Computed values

[HSE06 on r2SCAN geometries] amorphous Ga-Zn oxide (Ga:Zn = 1:1), O atom (neighbours Ga at 1.87 Å (which has 4 O), Ga at 1.88 Å (3 O), Ga at 1.91 Å (4 O); 3.26 Å from the defect) at an O vacancy holding one H (charge 0; as H on metal; the missing O was bonded to 1 Ga and 2 Zn; nearest metals Zn at 1.6 Å, Ga at 1.9 Å, Zn at 1.9 Å, Ga at 3.3 Å and Ga at 3.4 Å) (remark: not checked against measurements; a learned potential made the glass; this form is never the stable one in HSE06): A_iso(¹⁷O) = -125 MHz, smallest-magnitude principal value of the ¹⁷O hyperfine tensor = -112 MHz, oxygen-17 principal hyperfine parameter A of intermediate magnitude = -114 MHz, ¹⁷O hyperfine coupling Azz (largest-magnitude principal value) = -150 MHz
[LAK on r2SCAN geometries] amorphous Ga-Zn oxide (Ga:Zn = 5:1), O atom (neighbours Ga at 1.81 Å (which has 4 O), Ga at 1.87 Å (3 O), Ga at 2.12 Å (5 O); 3.41 Å from the defect) at an O vacancy holding one H (charge 0; as H on metal; the missing O was bonded to 2 Ga and 2 Zn; nearest metals Zn at 1.8 Å, Ga at 1.9 Å, Ga at 2.0 Å, Zn at 2.2 Å and Ga at 3.3 Å) (remark: not checked against measurements; a learned potential made the glass; it may ionize in a larger cell; this form is never the stable one in HSE06): A_iso(¹⁷O) = -96.0 MHz, smallest-magnitude principal value of the ¹⁷O hyperfine tensor = -88.0 MHz, oxygen-17 principal hyperfine parameter A of intermediate magnitude = -88.0 MHz, ¹⁷O hyperfine coupling Azz (largest-magnitude principal value) = -112 MHz
[DFT (r2SCAN)] a-GaZnO (Ga:Zn = 1:2), O atom (neighbours Zn at 1.97 Å (which has 4 O), Zn at 1.98 Å (4 O), Zn at 2.02 Å (3 O), Zn at 2.05 Å (4 O); 3.86 Å from the defect) at an O vacancy holding one H (charge 0; as H on metal; the missing O was bonded to 1 Ga and 3 Zn; nearest metals Zn at 1.7 Å, Zn at 2.0 Å, Zn at 2.1 Å, Ga at 2.2 Å and Zn at 3.3 Å) (remark: not checked against measurements; a learned potential made the glass; this form is never the stable one in HSE06): A_iso(¹⁷O) = -32.9 MHz, smallest-magnitude principal value of the ¹⁷O hyperfine tensor = -26.2 MHz, oxygen-17 principal hyperfine parameter A of intermediate magnitude = -26.3 MHz, ¹⁷O hyperfine coupling Azz (largest-magnitude principal value) = -46.3 MHz
[DFT (r2SCAN)] a-InGaO (In:Ga = 2:1), O atom (neighbours Ga at 1.97 Å (which has 5 O), Ga at 1.99 Å (4 O), In at 2.20 Å (5 O), In at 2.48 Å (5 O), In at 2.55 Å (6 O); 2.31 Å from the defect) at an O vacancy with one H 2.7 Å away (charge 0; as H on metal; the missing O was bonded to 2 In and 2 Ga; the metals nearest to the vacant site are In at 1.9 Å, Ga at 2.1 Å, In at 2.2 Å, Ga at 2.5 Å and Ga at 3.6 Å) (remark: not checked against measurements; a learned potential made the glass; this form is never the stable one in HSE06): A_iso(¹⁷O) = -52.8 MHz, smallest-magnitude principal value of the ¹⁷O hyperfine tensor = -36.1 MHz, oxygen-17 principal hyperfine parameter A of intermediate magnitude = -36.7 MHz, ¹⁷O hyperfine coupling Azz (largest-magnitude principal value) = -85.7 MHz
[DFT (r2SCAN)] amorphous Ga2O3, O atom (neighbours Ga at 1.84 Å (which has 4 O), Ga at 1.85 Å (4 O), Ga at 2.09 Å (4 O); 2.84 Å from the defect) at an O vacancy with one H 2.5 Å away (charge 0; as H on metal; the missing O was bonded to 3 Ga; the metals nearest to the vacant site are Ga at 1.8 Å, Ga at 1.8 Å, Ga at 2.5 Å, Ga at 3.1 Å and Ga at 3.4 Å) (remark: not checked against measurements; a learned potential made the glass; this form is never the stable one in HSE06): A_iso(¹⁷O) = -93.0 MHz, smallest-magnitude principal value of the ¹⁷O hyperfine tensor = -82.0 MHz, oxygen-17 principal hyperfine parameter A of intermediate magnitude = -83.0 MHz, ¹⁷O hyperfine coupling Azz (largest-magnitude principal value) = -115 MHz
[HSE06 on r2SCAN geometries] amorphous In-Ga oxide (In:Ga = 3:1), O atom (neighbours Ga at 1.87 Å (which has 5 O), In at 2.23 Å (6 O), In at 2.27 Å (6 O), In at 2.53 Å (4 O); 2.65 Å from the defect) at an O vacancy holding one H (charge 0; as H on metal; the missing O was bonded to 2 In and 1 Ga; nearest metals In at 2.0 Å, Ga at 2.2 Å, Ga at 2.9 Å, In at 3.3 Å and In at 3.6 Å) (remark: not checked against measurements; a learned potential made the glass; it may ionize in a larger cell; this form is never the stable one in HSE06): A_iso(¹⁷O) = -84.0 MHz, smallest-magnitude principal value of the ¹⁷O hyperfine tensor = -76.0 MHz, oxygen-17 principal hyperfine parameter A of intermediate magnitude = -76.0 MHz, ¹⁷O hyperfine coupling Azz (largest-magnitude principal value) = -102 MHz
[DFT (r2SCAN)] amorphous In-Ga-Zn-O (In:Ga:Zn = 4:2:3), O atom (neighbours Ga at 1.82 Å (which has 2 O), Zn at 1.97 Å (4 O), In at 2.10 Å (5 O); 2.95 Å from the defect) at an O vacancy holding one H (charge 0; as H on metal; the missing O was bonded to 1 In, 1 Ga and 1 Zn; nearest metals Ga at 2.1 Å, Zn at 2.2 Å, In at 2.5 Å, Zn at 3.0 Å and Zn at 3.5 Å) (remark: not checked against measurements; a learned potential made the glass; it may ionize in a larger cell; this form is never the stable one in HSE06): A_iso(¹⁷O) = -59.6 MHz, smallest-magnitude principal value of the ¹⁷O hyperfine tensor = -45.3 MHz, oxygen-17 principal hyperfine parameter A of intermediate magnitude = -46.3 MHz, ¹⁷O hyperfine coupling Azz (largest-magnitude principal value) = -87.3 MHz
[DFT (r2SCAN)] amorphous In-Ga-Zn-O (In:Ga:Zn = 4:1:1), O atom (neighbours In at 2.11 Å (which has 5 O), In at 2.15 Å (5 O), In at 2.19 Å (6 O); 2.65 Å from the defect) at an O vacancy with one H 2.0 Å away (charge 0; as H on metal; the missing O was bonded to 3 In and 1 Zn; the metals nearest to the vacant site are In at 1.9 Å, Ga at 1.9 Å, In at 2.5 Å, In at 3.0 Å and Zn at 3.0 Å) (remark: not checked against measurements; a learned potential made the glass; the structure isn't a minimum in HSE06; it may ionize in a larger cell; this form is never the stable one in HSE06): A_iso(¹⁷O) = -35.0 MHz, smallest-magnitude principal value of the ¹⁷O hyperfine tensor = -21.2 MHz, oxygen-17 principal hyperfine parameter A of intermediate magnitude = -21.4 MHz, ¹⁷O hyperfine coupling Azz (largest-magnitude principal value) = -62.2 MHz